Calculated properties

tetragonal Sr3Tl in P4/mmm by r2SCAN meta-GGA => elastic constant C33 24.82 GPa, elastic constant C44 13.10 GPa, longitudinal speed of sound in a polycrystal 2.787 km/s
RuWO5 in Amm2, +1.5% biaxial strain in the (100) plane, other dimensions held by DFT (PBEsol) => density of states within about 0.2 eV of the Fermi level 0.238 states/eV per atom, energy relative to the unstrained cell 8.453 meV/atom, mean in-plane stress, positive in tension 7.260 GPa
orthorhombic LaTiNO2 in I212121 by PET-MAD-S 1.6 (machine-learned potential) => volume 12 Å³/atom
cubic CaLa2O4 in Fd-3m by r2SCAN meta-GGA => mean electron effective mass 0.89 m_e
hexagonal SnSiMn6Ge4 in P6/mmm by DFT (PBEsol) => volume 15 Å³/atom
rhombohedral CrTi2HfN4 in R3m, at 4 GPa by r2SCAN meta-GGA => net magnetic moment 0.3 μB/atom
monoclinic As2TeSeBr2 in Pm, Pm order with 46% unlike pairs by AFQMC => cohesive energy 2.510 eV/atom
SrSnZnSb2 in Cmc21 by optPBE-vdW => density of states within about 0.2 eV of the Fermi level 0.138 states/eV per atom
triclinic C10H12N2O8Se2 in P-1 by rVV10 => mean electron effective mass 4.09 m_e
orthorhombic ScTiRu in Pmmm by r²SCAN-L => volume 17 Å³/atom
monoclinic Na2AuBi3ZrS8 in C2/m, on the lattice of Na2AgBi3ZrS8 by HSE06 hybrid DFT => calculated smallest direct gap 1.644 eV
tetragonal Ta4CoW5 in P4/mmm by r2SCAN meta-GGA => volume 16 Å³/atom
trigonal SrPb2As2 in P-3m1, on the lattice of SrCa2As2 by r²SCAN+D3(BJ) => calculated band gap 0.0 eV
tetragonal Zr5Ti3Co2Ag6 in I4mm, at 5 GPa by DFT (PBEsol) => change in volume -3.786 %
monoclinic HfAl2F8 in C2/m, -1% biaxial strain in the (010) plane by DFT (PBEsol) => hole mass (harmonic mean over directions) 1.900 m_e, energy relative to the unstrained cell 1.986 meV/atom, mean in-plane stress, positive in tension -1.783 GPa
Ni3Fe2Co in Cm by MACE-MPA-0 (machine-learned potential) => volume 11 Å³/atom
rhombohedral Sn4SO7 in R3 by r2SCAN meta-GGA => formation energy -1.5 eV/atom
cubic ZrTl6 in Fm-3m by r2SCAN meta-GGA => density 11.10 g/cm³, mean distance to the nearest neighbour 3.266 Å, lattice constant a 9.239 Å, mean distance from the Tl site to its 10 nearest neighbours 3.266 Å
orthorhombic Sc2S2Te in Immm by r2SCAN meta-GGA => mean electron effective mass 0.71 m_e
rhombohedral CsIO3 in R3m, -0.8% biaxial strain in the (0001) plane by BLYP => lowest optical phonon at the zone centre (negative if imaginary) 63.88 cm⁻¹
wurtzite-kesterite Ag2ZnSiS4 by r2SCAN meta-GGA => volume 21 Å³/atom
tetragonal TiVSi in P4/nmm by r2SCAN meta-GGA => volume 14 Å³/atom
tetragonal Y2In3GaN6 in P4mm, at 5 GPa by SCAN => calculated band gap 0.0 eV
Ti4CdSiC2 in P-6m2, on the lattice of Ti4InSiC2 by DFT (PBEsol) => bulk modulus 147 GPa
orthorhombic VW2Si6 in Immm, -0.8% uniaxial strain along [100] by r2SCAN meta-GGA => volume 13 Å³/atom
rhombohedral CoPd2PtTe6 in R-3, at 1 GPa by SOGGA => volume 22 Å³/atom
rhombohedral KSc2NbO6 in R3 by DD-PBE0 => calculated smallest direct gap 5.518 eV, median energy of the optical transitions 9.909 eV
monoclinic Ge4Si7C in Pm by r2SCAN meta-GGA => density 3.624 g/cm³, mean distance to the nearest neighbour 2.233 Å, lattice constant a 6.558 Å, lattice constant b 3.774 Å, lattice constant c 9.239 Å, β of the conventional cell 90.04 °
tetragonal Mn4Fe2PbSn in P-4m2 by SevenNet-l3i5 (machine-learned potential) (remark: not the ground state; doubtful: it relaxed to a cell whose proportions differ from the given one's by over 8%) => volume 15 Å³/atom
trigonal Mn3ZnSeTe3 in P3m1, on the lattice of Cd3ZnSeTe3 by HSE06 hybrid DFT => largest spin moment on one atom 4.586 μB, median energy of the optical transitions 5.472 eV
rhombohedral BiInS3 in R3m by HISS+SOC => mean electron effective mass 0.34 m_e
rhombohedral LaFeO3 in R-3c by DFT (PBEsol) => net magnetic moment 0.6 μB/atom; vs experiment: LaFeO3 (orthorhombic perovskite, Pnma): saturation moment per atom = 0.0088 μB (single crystal, in a saturating field, weak ferromagnetic moment of canted antiferromagnet, bulk)